With r²SCAN, we obtain for Pd3Mg2Y3 (P63/mcm, #193) a minimum Y–Pd interatomic distance of 2.82 Å and a nearest-neighbour Mg–Mg distance of 2.90 Å. Calculations on CsYCuBr6 (P1) with r2SCAN+U+rVV10 yield a minimum Cu–Br interatomic distance of 2.45 Å, a minimum Y–Br interatomic distance of 2.68 Å and a minimum Cs–Br interatomic distance of 3.64 Å. With r²SCAN, we obtain for HfZrRh (I4mm) a minimum Hf–Rh interatomic distance of 2.81 Å and a minimum Zr–Rh interatomic distance of 2.87 Å. With r²SCAN, we obtain for Be2YbSi2 (P4/nmm, #129) a minimum Be–Si interatomic distance of 2.23 Å and a minimum Yb–Be interatomic distance of 2.94 Å. With r²SCAN, we obtain for InPt4La2Si3 (P-4m2, #115) a minimum Pt–Si interatomic distance of 2.39 Å, a minimum Pt–In interatomic distance of 2.64 Å and a minimum La–Pt interatomic distance of 3.27 Å. Calculations on SrPdPtSn (R3m) with r²SCAN yield a minimum Pt–Sn interatomic distance of 2.69 Å, a minimum Pd–Sn interatomic distance of 2.71 Å and a minimum Sr–Pd interatomic distance of 3.11 Å. Calculations on Ru5Nb2Si (Pbam, #55) with r²SCAN yield a minimum Ru–Si interatomic distance of 2.51 Å and a minimum Nb–Ru interatomic distance of 2.63 Å. Calculations on C7H7ClCuNO2 (P21/c, #14) with r2SCAN+rVV10 yield a minimum Cu–Cl interatomic distance of 2.27 Å. Calculations on Zn2Au4Mg2Ba3 (P-3m1, #164) with r²SCAN yield a minimum Au–Zn interatomic distance of 2.66 Å, a minimum Mg–Au interatomic distance of 2.71 Å and a minimum Ba–Au interatomic distance of 3.39 Å. With r2SCAN+rVV10, we obtain for C7H5NO5Pb (P21/c, #14) a minimum H–O interatomic distance of 0.98 Å, a minimum H–C interatomic distance of 1.08 Å, a minimum C–O interatomic distance of 1.25 Å, a minimum N–C interatomic distance of 1.33 Å, a nearest-neighbour C–C distance of 1.38 Å and a minimum Pb–O interatomic distance of 2.45 Å. With r2SCAN+U, we obtain for Ba7CrB6O18 (P-1, #2) a minimum B–O interatomic distance of 1.36 Å, a minimum Cr–O interatomic distance of 1.91 Å and a minimum Ba–O interatomic distance of 2.62 Å. With r²SCAN, we obtain for Cu2LaSr3O8 (Amm2, #38) a minimum Cu–O interatomic distance of 1.92 Å, a minimum La–O interatomic distance of 2.40 Å and a minimum Sr–O interatomic distance of 2.46 Å. Calculations on Bi2Rh2TaSc (Pmn21, #31) with r²SCAN yield a minimum Ta–Rh interatomic distance of 2.53 Å, a minimum Rh–Bi interatomic distance of 2.69 Å and a minimum Sc–Rh interatomic distance of 2.77 Å. With r2SCAN+rVV10, we obtain for C12H8B2Br2O2 (P21/c) a minimum H–O interatomic distance of 0.97 Å, a minimum C–H interatomic distance of 1.08 Å, a minimum B–O interatomic distance of 1.36 Å, a nearest-neighbour C–C distance of 1.39 Å and a minimum C–Br interatomic distance of 1.93 Å. Calculations on K3CuCl5 (Ibam) with r2SCAN+rVV10 yield a minimum Cu–Cl interatomic distance of 2.23 Å and a minimum K–Cl interatomic distance of 3.03 Å. With r²SCAN, we obtain for V3CrS6 (P-1, #2) a minimum V–S interatomic distance of 2.35 Å and a minimum Cr–S interatomic distance of 2.40 Å.